DFT results

Crystal & Symmetry & Functional & Result \\
\hline
ScMgZr2O & P4/mmm & r2SCAN meta-GGA & elastic constant (C11) 162 GPa; elastic constant (C12) 104 GPa; elastic constant (C13) 77.0 GPa; elastic constant (C33) 173 GPa; elastic constant (C44) 72.2 GPa; elastic constant (C66) 40.6 GPa \\
Sc(NH3)Br3 & P-1 & r2SCAN+rVV10 & elastic constant (C24) -2.6 GPa; elastic constant (C25) -1.5 GPa; elastic constant (C26) 4.7 GPa; elastic constant (C34) -0.2 GPa; elastic constant (C35) -3.8 GPa; elastic constant (C36) 0.8 GPa \\
SnB2S4 & P21/c & r2SCAN meta-GGA & elastic constant (C46) -13.5 GPa \\
NH4Sn(SO4)F & P21/c & r2SCAN+rVV10 & elastic constant (C11) 49.8 GPa; elastic constant (C12) 18.3 GPa; elastic constant (C13) 23.6 GPa; elastic constant (C22) 30.8 GPa; elastic constant (C23) 17.4 GPa; elastic constant (C33) 52.1 GPa \\